DFT results

MACE-MPA-0 (machine-learned potential) predicts that LaAg5 (#216) has a formation energy of -0.20 eV per atom.
PBEsol gives HfNbC2 (R3m) a formation energy of -0.58 eV per atom.